First-principles data

francium plutonium chloride (Fr2PuCl6) (space group P-3m1) / r²SCAN+U / field gradient Vzz (Fr) 1.92 ×10²¹ V/m² / field gradient's asymmetry (Fr) 0.00 / field gradient Vzz (Cl) 5.06 ×10²¹ V/m² / field gradient's asymmetry (Cl) 0.07 / quadrupole coupling size (Cl) 9.99 MHz / highest NQR line (Cl) 5.00 MHz
rubidium silver niobium selenide (RbAg2NbSe4) (space group Ama2) / r²SCAN+rVV10 / mean Bader basin volume (Rb) 31.1 Å³ / mean Bader basin volume (Ag) 22.8 Å³ / mean Bader basin volume (Nb) 14.9 Å³ / mean Bader basin volume (Se) 36.1 Å³